DFT results

Calculations on Lu2CrTh3O12 [Cmme, orthorhombic] (temperature: 300) with DFT-r2SCAN yield a c-axis phonon thermal conductivity κph at T = 300 K (Boltzmann transport equation, r²SCAN meta-GGA) of 2.41 W m-1 K-1.